DFT results

tetragonal CsAuI₃ by HSE06@PBE → calculated minimum direct energy gap 1.155 eV; vs measured: band gap = 1.31 eV (mixed-valence double perovskite, direct)
KLaSn₂O₆ in Amm2, #38, -1% (010) biaxial strain by HSE06@PBE → calculated minimum direct energy gap 3.398 eV
LuScSi₂O₇ in C2, #5 by r²SCAN → calculated minimum direct energy gap 5.355 eV
Sn₂WSiO₈ in R3m, #160, pressure: 2 GPa by HSEsol → calculated minimum direct energy gap 3.328 eV
Sr₂HfPbO₆ in P4/mmm, #123 by PBE → calculated minimum direct energy gap 0.921 eV
HgZnSiS4 in I-4, on the lattice of HgZnSiSe4 by HSE06 → calculated minimum direct energy gap 2.511 eV
SnS2O6 in Pa-3 by HSE06@PBE → calculated minimum direct energy gap 3.882 eV
W₄S₅Se₃ in Cm, #8, uniaxial ε_[001] = +1%, ε⊥ = 0 by GFN1-xTB (tight binding) → calculated minimum direct energy gap 1.484 eV